formula & symmetry & system & functional & remark & substitution energy [eV] \\
\hline
AlZn₃Ca₂ & P6₃/mmc, #194 & Mg-for-Zn substitution (Mg_Zn), 1/18 substitution & PET-OMat-S (machine-learned potential) & - & 0.3 \\
Al₇Ag & R3̄m, #166 & Ga-for-Al substitution (Ga_Al) (site 1 of 4), 1/28 substitution & GGA-PBEsol & - & 0.1 \\
Ba5Co5O14 & P-3m1 & F substituting for O (site 1 of 3), 1 in 14 & mBEEF & doubtful: it includes the strain energy of another functional's geometry & -2.2 \\
MgLaSc2Pd4 & R-3m & Ta substituting for Sc, 1 in 8 & GGA-PBEsol & - & 1.8 \\
1T-PdTe₂ & - & P-for-Te substitution (P_Te), 1/18 substitution & SevenNet-0 (machine-learned potential) & - & 0.4 \\
pyrite-type PdN₂ & - & Cu-for-Pd substitution (Cu_Pd), 1/16 substitution & r²SCAN & doubtful & 0.3 \\
GeSi₁₃ & Cm, #8 & As-for-Si substitution (As_Si) (site 7 of 7), 1/65 substitution & GGA-PBEsol & - & 0.4 \\
Al₃NiIr₂Ti₃ & P6̄2m, #189 & Sn-for-Al substitution (Sn_Al), 1/9 substitution & optB88-vdW & doubtful: it includes the strain energy of another functional's geometry & 1.0 \\
CrLiK₂F₆ & Fm3̄m, #225 & Ti-for-Cr substitution (Ti_Cr), 1/4 substitution & OFR2 & doubtful: it includes the strain energy of another functional's geometry & -1.9 \\
LaIr2Ga2 & I4/mmm & Sn substituting for Ga, 1 in 10 & PET-MAD-S 1.6 (machine-learned potential) & - & 0.7 \\
CuAg₅Mg₂ & Pbam, #55 & Zn-for-Mg substitution (Zn_Mg), 1/8 substitution & r²SCAN+SOC & doubtful: it includes the strain energy of another functional's geometry & 0.4 \\
In₇Pt₃ & Im3̄m, #229 & Bi-for-In substitution (Bi_In) (4-fold site), 1/28 substitution & HSE06 & - & 0.9 \\
hexagonal diamond Si & P6₃/mmc, #194 & substitutional vanadium, 1/36 substitution & PET-OMat-S (machine-learned potential) & - & 2.7 \\
B-Ta₂O₅ & - & Bi-for-Ta substitution (Bi_Ta), 1/8 substitution & LDA & doubtful: it includes the strain energy of another functional's geometry & 7.8 \\
AlRbC₂O₆ & R3̄, #148 & Cd-for-Al substitution (Cd_Al), 1/4 substitution & LDA & doubtful: it includes the strain energy of another functional's geometry & 7.2 \\
AuSc₂Mg & P4/mmm, #123 & Mn-for-Mg substitution (Mn_Mg), 1/8 substitution & HSE06 & - & 1.6 \\
NiBaO₃ & P6₃mc, #186 & Ca-for-Ba substitution (Ca_Ba), 1/6 substitution & vdW-DF-cx & doubtful: it includes the strain energy of another functional's geometry & 0.9 \\
Fe₂VNb & P4/mmm, #123 & Ti-for-vanadium substitution (Ti_V), 1/8 substitution & r²SCAN & doubtful & -0.2 \\
Ta2MoSe4Te2 & P3m1 & Cl substituting for Te (site 2 of 2), 1 in 8 & rVV10 & - & -0.8 \\
AlCl₃ & - & Zn-for-Al substitution (Zn_Al) in a sheet, 1/8 substitution & PET-OMat-S+D3(BJ) (machine-learned potential) & - & 2.8 \\
IrTiP & P31m, #157 & Te-for-P substitution (Te_P) (9-fold site), 1/9 substitution & GGA-PBEsol & - & 2.9 \\
AlTa₂C MAX phase & P6₃/mmc, #194 & As-for-Al substitution (As_Al), 1/8 substitution & rVV10 & doubtful: it includes the strain energy of another functional's geometry & 1.2 \\
ordered HfSe₁.₄Te₀.₆ & P3m1, #156 & vanadium-for-Hf substitution (site 5 of 5), 1/15 substitution & r²SCAN+D3(BJ) & doubtful: it includes the strain energy of another functional's geometry & 2.0 \\
Ag₃CrS₄ & I4̄2m, #121 & Sb-for-S substitution (Sb_S), 1/16 substitution & GGA-PBEsol & - & 1.6 \\
Ag4Zn & C2/m & Pt substituting for Ag, 1 in 24 & r²SCAN+SOC & doubtful: it includes the strain energy of another functional's geometry & -0.5 \\
Ta4MoSSe9 & Cm & Sb substituting for Se (site 9 of 9), 1 in 27 & HSE06+D3(BJ) & doubtful: this method may have relaxed the cell to another structure than the given one & 1.8 \\
Ga₃In₅Te₄Se₄ & P3m1, #156 & I-for-Se substitution (I_Se) (site 2 of 4), 1/12 substitution & BLYP+D3(BJ) & doubtful: it includes the strain energy of another functional's geometry & 0.3 \\
MoN & P63/mmc & Rh substituting for Mo (site 1 of 2), 1 in 16 & PET-OMAD-S (machine-learned potential) & doubtful & 2.2 \\
Al₃In₂P₂As₃ & Cm, #8 & Hg-for-Al substitution (Hg_Al) (next to 1 As and 3 P), 1/15 substitution & PET-OMat-S (machine-learned potential) & - & 1.6 \\
Sr2Pd3AuGa4 & P-4m2 & In substituting for Ga (site 1 of 3), 1 in 16 & TM & doubtful: it includes the strain energy of another functional's geometry & 0.2 \\
Al₄InYN₆ & Cm, #8 & Ge-for-Al substitution (Ge_Al) (site 1 of 2), 1/12 substitution & r²SCAN & - & 4.2 \\
Ti2PtNiSi2 & R3m & Y substituting for Ti (10-fold site), 1 in 8 & GGA-PBEsol & - & 0.8 \\